r2SCAN predicts that ZrCuSiAs-type LaZnAsO in P4/nmm, No. 129 has a mean Bader basin volume (La) of 19.9 Å³, a mean Bader basin volume (Zn) of 14.3 Å³, a mean Bader basin volume (As) of 28.6 Å³ and a mean Bader basin volume (O) of 13.4 Å³.
r2SCAN predicts that V3Rh in Pm-3n, No. 223 has a mean Bader basin volume (V) of 11.0 Å³ and a mean Bader basin volume (Rh) of 20.5 Å³.
r2SCAN predicts that PrEuCuS3 in Pnma has a mean Bader basin volume (Pr) of 19.5 Å³, a mean Bader basin volume (Eu) of 19.3 Å³, a mean Bader basin volume (Cu) of 13.1 Å³ and a mean Bader basin volume (S) of 25.7 Å³.
r2SCAN+rVV10 gives C2H6Cd3I6N2O2 in Pnnm, No. 58 a mean Bader basin volume (Cd) of 18.0 Å³, a mean Bader basin volume (C) of 7.2 Å³, a mean Bader basin volume (O) of 16.8 Å³, a mean Bader basin volume (N) of 19.2 Å³, a mean Bader basin volume (H) of 4.4 Å³ and a mean Bader basin volume (I) of 45.9 Å³.